First-principles data

With DFT (r2SCAN), we obtain for ZnSnSb2 (I-42d) an a-axis length of 6.309 angstrom and a length of lattice vector c of 12.67 angstrom. When it is measured, a = 6.273, c = 12.546 Å (chalcopyrite, 298 K).
With DFT (r2SCAN), we obtain for Sc substituting for Hf (site 2 of 2) in Hf2AsP (R3m) (1 in 26) an a-axis length of 3.680 angstrom, a length of lattice vector c of 19.23 angstrom, an avg. dopant–NN distance (6 neighbors) of 2.689 angstrom and a ΔV_atom/V_atom of 0.213 %.
With DFT (r2SCAN), we obtain for a W substitutional on Mo in CsScMo₂O₈ (P3̄m1, trigonal) (1 out of 6) an a-axis length of 5.840 angstrom, a length of lattice vector c of 8.081 angstrom, an avg. dopant–NN distance (4 neighbors) of 1.776 angstrom and a ΔV_atom/V_atom of 0.138 %.
Calculations on Mg₄Pd₂Sn₅ (P2/m, monoclinic) with DFT (r2SCAN) yield an a-axis length of 7.598 angstrom, a b of 3.336 angstrom and a length of lattice vector c of 9.377 angstrom.
Calculations on a Sn substitutional on Ge in GeSi₄ (I4₁/amd, tetragonal) (1 out of 10) with DFT (r2SCAN) yield an a-axis length of 3.887 angstrom, a length of lattice vector c of 27.49 angstrom, an avg. dopant–NN distance (4 neighbors) of 2.535 angstrom and a ΔV_atom/V_atom of 0.975 %.
With DFT (PBEsol), we obtain for Hf substituting for Mo in VMoO5 (P4/n) (1 in 4) an a-axis length of 6.615 angstrom, a length of lattice vector c of 4.441 angstrom, an avg. dopant–NN distance (4 neighbors) of 1.934 angstrom and a ΔV_atom/V_atom of 1.249 %.
Calculations on Mo substituting for V in VPd3 (Pm-3m) (1 in 8) with DFT (PBEsol) yield an a-axis length of 3.846 angstrom, an avg. dopant–NN distance (12 neighbors) of 2.719 angstrom and a ΔV_atom/V_atom of 0.611 %.
With hybrid DFT (HSE06), we obtain for Te substituting for Se (next to 4 Mg) in Mg4PbSe5 (Imm2) (5% Te) an a-axis length of 4.281 angstrom, a b of 22.18 angstrom, a length of lattice vector c of 6.106 angstrom, an avg. dopant–NN distance (4 neighbors) of 2.772 angstrom and a ΔV_atom/V_atom of 1.277 %.
Calculations on a Na substitutional on Li (site 1 of 2) in Li₂BeSiTe₄ (I4̄, tetragonal) (1 out of 8) with DFT (r2SCAN) yield an a-axis length of 6.405 angstrom, a length of lattice vector c of 10.96 angstrom, an avg. dopant–NN distance (4 neighbors) of 2.917 angstrom and a ΔV_atom/V_atom of 2.017 %.
With DFT (r2SCAN), we obtain for Ba₅Rh₂Au (Fmmm, orthorhombic) an a-axis length of 11.88 angstrom, a b of 11.89 angstrom and a length of lattice vector c of 15.52 angstrom.
With DFT (r2SCAN), we obtain for a Co substitutional on Rh in Zr₃Rh₂PdAl₃ (P31m, trigonal) (1 out of 6) an a-axis length of 7.197 angstrom, a length of lattice vector c of 3.441 angstrom, an avg. dopant–NN distance (9 neighbors) of 2.707 angstrom and a ΔV_atom/V_atom of -0.938 %.
With DFT (r2SCAN), we obtain for HInO₂ (P2₁3, cubic) an a-axis length of 5.343 angstrom.
With DFT (PBEsol), we obtain for a Re substitutional on Mn in Mn₂AlB₂ (P4/mbm, tetragonal) (1 out of 12) an a-axis length of 5.580 angstrom, a length of lattice vector c of 2.826 angstrom, an avg. dopant–NN distance (6 neighbors) of 2.231 angstrom and a ΔV_atom/V_atom of 2.043 %.
With DFT (r2SCAN), we obtain for a Na substitutional on Li (site 1 of 2) in Li₃IrO₄ (P1̄, triclinic) (1 out of 18) an a-axis length of 3.074 angstrom, a b of 5.052 angstrom, a length of lattice vector c of 5.053 angstrom, an avg. dopant–NN distance (6 neighbors) of 2.210 angstrom and a ΔV_atom/V_atom of 2.092 %.
With DFT (PBEsol), we obtain for CrRh₃ (Pm3̄m, cubic) an a-axis length of 3.739 angstrom, a calculated density of 11.46 g/cm³, a mean NN distance of 2.644 angstrom and a shortest interatomic contact of 2.644 angstrom.
With r2SCAN+D3(BJ), we obtain for a Cl substitutional on S (site 4 of 6) in Sn₂S₃Se (P3m1, trigonal) (1 out of 18) an a-axis length of 3.715 angstrom, a length of lattice vector c of 24.00 angstrom, an avg. dopant–NN distance (3 neighbors) of 2.766 angstrom and a ΔV_atom/V_atom of 0.410 %.